{"formula": "a-SiO₂ with a surface OH coverage of 4.1 per nm²", "case": "reaction Ru(tmm)(CO)3 → Ru(tmm)(CO)2* + CO (Ru(tmm)(CO)3 = tricarbonyl(trimethylenemethane)ruthenium) at a full inhibitor layer of 1,2,4-triazole (bound by triazole + OH* → C2H2N3* + H2O; 3.4 per nm²), less one molecule per cell,, 1.45 nm² cell, gas at 10 Pa", "xc": "transition-state theory on r²SCAN+rVV10", "remark": "not checked against measurements; one patch of a glass that a learned potential made; the slab has a lower form; with estimated vibrations", "log10 of the prefactor of the reaction from the adsorbed state in s⁻¹ at 250 °C": 11.9, "lg(k/s⁻¹) for the reaction starting from the adsorbed state, 250 °C": -6.9}
{"formula": "diamond cubic Si", "sg": "Fd-3m", "case": "Al on Si's site next to interstitial Co, charge 0, C3v symmetry", "xc": "r2SCAN meta-GGA", "remark": "further local modes may be missing", "mean bond length d_Al–Si from the defect Al to its 4 nearest Si atoms (64-atom host supercell) [Å]": 2.437, "total spin moment m_spin [μB]": 2}